According to DFT-r2SCAN, a Ti2NbCN2(100) slab (I4mm, No. 107) (t_film = 6.1 Å) has a density of states within about 0.2 eV of the Fermi energy of 0.520 states/eV per atom.
According to DFT-PBEsol, a SrZn2GeSi(100) slab (I4mm, No. 107) (t_film = 6.5 Å) (remark: doubtful) has a density of states within about 0.2 eV of the Fermi energy of 0.460 states/eV per atom.
At the DFT-PBEsol level, the (100) surface of V5Si (Cmmm) (6.1 Å film) shows a density of states within about 0.2 eV of the Fermi energy of 1.224 states/eV per atom.
At the DFT-HSE06 level, the Mg-Ti-Zn compound MgTiZn (P4/nmm, No. 129) shows a density of states within about 0.2 eV of the Fermi energy of 0.470 states/eV per atom.
According to DFT-HSE06, the (001) surface plane of NbVSi (niobium vanadium silicide) (Pnma, No. 62) (t_film = 11.8 Å) has a density of states within about 0.2 eV of the Fermi energy of 0.408 states/eV per atom.
At the DFT-HSE06 level, the (100) surface plane of BaPt4Si4 (barium platinum silicide) (I4/m, No. 87) (t_film = 16.9 Å) shows a density of states within about 0.2 eV of the Fermi energy of 0.223 states/eV per atom.
At the DFT-PBEsol level, Ca3Ga2Ge2 (calcium gallium germanide) (Immm, No. 71) shows a density of states within about 0.2 eV of the Fermi energy of 0.262 states/eV per atom.
According to v2-sregTM, the V-Ru-Ga compound VRu2Ga (Fm-3m, No. 225) has a density of states within about 0.2 eV of the Fermi energy of 0.160 states/eV per atom and a ⟨vF⟩ of 3.991 10⁵ m/s.
According to DFT-HSE06, the (10-10) surface plane of Mg-Co-Ga compound Mg2Co3Ga (P63/mmc, No. 194) (t_film = 8.4 Å) has a density of states within about 0.2 eV of the Fermi energy of 0.315 states/eV per atom, a spin polarization near EF of 9.05 % and a largest on-site spin moment of 1.960 μB.
At the DFT (LDA) level, a film, in (100) orientation, of Hf-Pt-Cu compound HfPt2Cu (~8 Å thick ({110} of the parent tetragonal lattice), outermost Cu replaced by Ag) shows a density of states within about 0.2 eV of the Fermi energy of 0.774 states/eV per atom.
According to DFT-PBEsol, the (100) surface plane of Zr-Pd-Cu compound ZrPd2Cu (I4/mmm, No. 139) (t_film = 5.9 Å) has a density of states within about 0.2 eV of the Fermi energy of 1.097 states/eV per atom.
At the r²SCAN+SOC level, the (100) surface plane of Ag8Ge (silver germanide) (I4/mmm, No. 139) (t_film = 12.9 Å) shows a density of states within about 0.2 eV of the Fermi energy of 0.275 states/eV per atom.
At the vdW-DF3-opt2 level, the (311) surface plane of Pd2Si (palladium silicide) (Fm-3m, No. 225) (t_film = 11.9 Å) shows a density of states within about 0.2 eV of the Fermi energy of 0.401 states/eV per atom.
At the rVV10 level, a sheet of NbV3Te8 (R-3m) (2 layers) shows a density of states within about 0.2 eV of the Fermi energy of 0.374 states/eV per atom, a spin polarization near EF of -15.53 % and a largest on-site spin moment of 1.391 μB.
According to HSE12s, the (100) surface plane of Ta-W-Mo compound TaW4Mo4 (I4/mmm, No. 139) (t_film = 18.9 Å) has a density of states within about 0.2 eV of the Fermi energy of 0.518 states/eV per atom.
According to vdW-DF2, the (10-10) surface plane of Ni-Sn compound NiSn (P63/mmc, No. 194) (t_film = 13.6 Å) has a density of states within about 0.2 eV of the Fermi energy of 0.577 states/eV per atom.